DFT results

When ZrTiSe4 (C2/m) is calculated with r2SCAN, the mean distance between the selenium site and the 3 closest atoms is 2.617 Å.

When WAlSe4 (C2/m) is calculated with r2SCAN, the mean distance between the selenium site and the 3 closest atoms is 2.560 Å.